DFT results

Li-Hf-Sn compound LiHfSn (space group #194); r2SCAN; D_calc: 8.89 g cm⁻³; atomization energy per atom: 4.13 eV per atom; DOS at the Fermi level: 0.27 per eV per atom
Eu3IF5 (space group #187); r2SCAN+rVV10; D_calc: 7.19 g cm⁻³; ΔE vs. competing phases: 51 meV per atom; atomization energy per atom: 5.19 eV per atom
CdCa2TeO6 (space group #14); r2SCAN; D_calc: 5.40 g cm⁻³; ΔE vs. competing phases: -1 meV per atom; atomization energy per atom: 4.64 eV per atom
dolomite-type SrSnB2O6; r2SCAN; D_calc: 4.51 g cm⁻³; ΔE vs. competing phases: -22 meV per atom; atomization energy per atom: 6.07 eV per atom